Simulation summary

Q: What does LAK ΔSCF on r²SCAN geometries give for a Ga atom (neighbours O at 1.84, 1.85 and 1.88 Å; H at 1.54 Å; nearest metal Ga at 3.02 Å; 1.54 Å from the defect) at interstitial H (charge -1; as H on metal; nearest metals Ga at 1.5 Å, Zn at 2.5 Å, In at 2.5 Å, Ga at 3.0 Å and Zn at 3.4 Å) in non-crystalline In–Ga–Zn oxide with [In]:[Ga]:[Zn] = 1:3:2 (remark: not checked against measurements; a learned potential made the glass; usually not the lowest form at this charge; without the cell's charged background, about 0.2 eV higher per unit of positive charge)?
A: The core-level Ga 2p binding-energy shift (relative to its element's mean in the defect-free film) is -0.74 eV.

Q: What does r²SCAN + T-matrix and Boltzmann transport give for a substitutional H impurity at the As site in zinc blende gallium arsenide (zero net charge, vacancy-interstitial-type complex with hydrogen off-center, concentration 1x10^20 cm^-3) (remark: this method missed its lab check; rough, as an atom is too loosely held to be harmonic)?
A: The mean phonon-defect scattering rate from the mass change alone (0.5 THz) is 0.012 ns⁻¹, the mean phonon-defect scattering rate from the mass change alone (1 THz) is 0.19 ns⁻¹, the mean phonon-defect scattering rate from the mass change alone (1.5 THz) is 1.1 ns⁻¹, the mean phonon-defect scattering rate from the mass change alone (2 THz) is 5.3 ns⁻¹, the mean phonon-defect scattering rate from the mass change alone (3 THz) is 28 ns⁻¹ and the mean phonon-defect scattering rate from the mass change alone (4 THz) is 11 ns⁻¹.